Relaxed structures from a DFT study of the reaction Ti(CH3)2Cp2* → Ti(CH3)Cp2* + CH3* on Si-terminated C54-TiSi2(111) precovered with 3.9 N(CH3)2 per nm²

They can include metastable forms and reference structures, such as a clean host or a free molecule. Learned potentials proposed many of the starting structures, and made any amorphous part.

A slab (C14H42N7Si64Ti32), relaxed in rev-vdW-DF2 with the first 40 atoms held:
159
Lattice="13.9682 0 0 -5.9337 13.0041 0 0 0 30" pbc="T T F"
Si 10.981 0.555 6
Si 1.509 2.181 6
Si 6.006 3.806 6
Si 10.502 5.432 6
Si 1.03 7.057 6
Si 5.526 8.683 6
Si -3.946 10.308 6
Si 0.551 11.934 6
Si 8.08 1.548 6.934
Si -1.392 3.174 6.934
Si 3.104 4.799 6.934
Si 7.601 6.425 6.934
Si -1.871 8.05 6.934
Si 2.625 9.676 6.934
Si 7.122 11.301 6.934
Si -2.35 12.927 6.934
Ti 13.449 0.798 7.256
Ti 3.977 2.423 7.256
Ti 8.473 4.049 7.256
Ti -0.999 5.674 7.256
Ti 3.498 7.3 7.256
Ti 7.994 8.925 7.256
Ti -1.478 10.551 7.256
Ti 3.019 12.176 7.256
Ti 6.051 0.165 8.19
Ti 10.548 1.791 8.19
Ti 1.076 3.416 8.19
Ti 5.572 5.042 8.19
Ti 10.068 6.667 8.19
Ti 0.597 8.293 8.19
Ti 5.093 9.918 8.19
Ti -4.379 11.544 8.19
Si 1.948 1.04 8.512
Si 6.445 2.666 8.512
Si 10.941 4.291 8.512
Si 1.469 5.917 8.512
Si 5.965 7.542 8.512
Si -3.506 9.168 8.512
Si 0.99 10.793 8.512
Si 5.486 12.419 8.512
Si 8.486 0.459 9.446
Si 12.989 2.072 9.448
Si 3.521 3.709 9.445
Si -1.435 6.943 9.439
Si 3.032 8.578 9.433
Si 7.507 10.207 9.427
Si -1.948 11.836 9.437
Si 8.026 5.327 9.452
Si 4.332 1.306 9.73
Si 8.838 2.925 9.732
Si -0.626 4.533 9.71
Si 3.863 6.179 9.72
Si 8.346 7.798 9.682
Si -1.125 9.423 9.736
Si 7.876 12.677 9.739
Si 3.384 11.048 9.756
Si 10.946 0.671 10.576
Si 1.472 2.315 10.591
Si 5.961 3.943 10.582
Si 10.426 5.504 10.55
Si 0.976 7.151 10.584
Si 5.415 8.767 10.606
Si -3.995 10.408 10.58
Si 0.531 12.054 10.569
Ti 6.808 1.546 11.137
Ti 11.314 3.151 11.119
Ti 1.86 4.795 11.122
Ti 6.347 6.423 11.103
Ti -3.128 7.995 11.073
Ti 1.351 9.637 11.098
Ti 5.843 11.258 11.128
Ti -3.629 12.903 11.112
Ti 7.82 8.97 11.834
Ti -1.036 5.729 11.866
Ti 3.368 7.358 11.905
Ti 13.387 0.834 12.025
Ti 3.93 2.498 12.003
Ti 8.416 4.15 11.95
Ti -1.62 10.54 12.027
Ti 2.908 12.216 12.027
Si 4.778 0.069 12.12
Si 8.343 11.44 12.146
Si 9.297 1.752 12.169
Si -0.146 3.38 12.206
Si 4.34 5.043 12.217
Si 8.761 6.673 12.169
Si -0.633 8.183 12.16
Si 3.819 9.821 12.214
Si 11.027 0.14 12.924
Si 1.624 1.737 12.943
Si 6.13 3.434 12.94
Si 10.66 5.345 12.92
Si -3.973 9.723 12.903
Si 0.554 11.434 12.904
Si 1.142 6.808 13.21
Si 5.704 8.702 13.266
N 12.309 0.643 14.112
N 2.893 2.411 14.08
N 7.362 4.168 14.075
H 6.356 6.046 14.102
N -2.716 10.153 14.136
N 1.787 11.925 14.128
H 1.918 4.3 14.178
H 7.018 0.901 14.318
H 11.686 2.671 14.255
H -2.184 8.109 14.383
H -3.437 12.115 14.409
H 3.983 0.647 14.534
H 2.312 9.896 14.461
H 6.863 11.61 14.494
H 8.494 2.446 14.577
C 2.531 3.64 14.802
C 6.974 5.416 14.754
C 7.432 0.103 14.946
C 12.1 1.877 14.89
H -1.104 6.074 14.851
N 0.946 6.548 14.941
H 7.964 8.733 14.91
C 3.605 1.543 15.033
C 8.108 3.353 15.048
H 7.881 5.98 15.03
N 5.862 8.731 15.022
C -2.211 9.04 14.963
C 2.267 10.847 15.009
C -2.992 11.305 15
C 6.845 12.577 15.016
H 3.449 4.182 15.088
H -0.903 2.225 15.297
H 2.995 6.761 15.313
H -1.186 9.265 15.31
H 8.362 0.457 15.423
H 4.473 2.098 15.433
H 8.972 3.939 15.409
H 3.278 11.093 15.375
H 7.867 12.808 15.364
H 3.82 8.709 15.465
H -2.053 11.659 15.458
C -0.284 6.136 15.584
H 11.407 1.691 15.734
H 1.965 3.392 15.721
H 6.4 5.192 15.675
C 7.163 8.801 15.663
H 0.769 12.865 15.745
H -2.863 8.888 15.845
H -3.693 11.029 15.812
H 2.952 1.254 15.88
H 7.476 3.086 15.919
C 2.05 6.673 15.868
H 1.592 10.722 15.878
H 6.18 12.494 15.898
H -0.176 5.133 16.049
C 4.783 8.728 15.983
H 7.289 9.754 16.217
H -0.58 6.843 16.386
H 7.294 7.977 16.391
H 2.119 5.788 16.529
H 1.942 7.561 16.524
H 4.817 9.628 16.631
H 4.836 7.843 16.651
